First-principles data

When restructured low-cristobalite SiO₂(101) carrying NH₂, after exchanging 4.9 NH₂ nm⁻² for F (1.63 nm² cell) is calculated with r2SCAN+rVV10 (remark: a rebuilt layer, which a real surface needn't reach; from a provisional projection; the surface is metastable, as it has a lower form), the mean ICOHP per F-Si bond, added F with 1 Si neighbors is -9.20 eV and the ICOBI-derived mean bond order of F–Si bonds formed by added F having 1 Si in the first coordination shell is 0.69.